DFT results

When a W atom (bonded to 6 C) of intact adsorbed W(CO)6 on clean (10$\bar{1}$0)-oriented AlN surface (adsorbed at an areal density of 1.08/nm²) is calculated with r²SCAN on r²SCAN+rVV10 geometries (remark: at best metastable, as a reacted form is lower; a bond of the surface opens), the Q$_{Bader}$ of W (ground state) is 1.60 e, the QTAIM charge of W in the presence of the core hole, including the hole's charge is 1.30 e and the increase in the adsorbate's Bader electron population with the core hole (an overestimate of the charge transfer) is 0.29.
We ran r²SCAN with semicore states on a Ga atom (bonded to 5 O at 1.86 to 2.06 Å) in indium gallium oxide (amorphous, 1 In per 5 Ga) (quenched structure 6, no defects) (remark: such values missed their lab check; a learned potential made the glass) and found that its quadrupole interaction constant C_Q of the ⁷¹Ga nucleus is 11.1 MHz.
We ran DFT (r2SCAN) on a Zn atom (bonded to 4 O; 3.97 Å from the defect) at interstitial H (charge -1; as H on metal; nearest metals Ga at 1.6 Å, Zn at 1.8 Å, Zn at 3.0 Å, Ga at 3.4 Å and Ga at 3.4 Å) in amorphous Ga-Zn oxide (Ga:Zn = 2:1) (remark: not checked against measurements; a learned potential made the glass; usually not the lowest form at this charge; without the cell's charged background, about 0.2 eV higher per unit of positive charge; with the core hole its sign may differ) and found that its Zn 1s BE shift (initial state only) vs. mean Zn BE of the defect-free film is -0.19 eV and its change in the atom's initial-state Zn 1s binding energy on introducing the defect is -0.03 eV.
We ran DFT (r2SCAN) on Gd on the In site in rhombohedral indium gallium zinc oxide (ZnInGaO$_4$) in R3m (ordered approximant, zero net defect charge) and found that its gadolinium–oxygen distance for the 3 closest oxygen neighbors is 2.28 Å, its stretching force constant between gadolinium and each of its 3 nearest oxygen atoms is 4.8 eV/Å², its Gd–O distance (4th to 6th nearest O atoms) is 2.32 Å and its bond-stretching force constant k between Gd and its 4th through 6th closest O atoms is 3.2 eV/Å².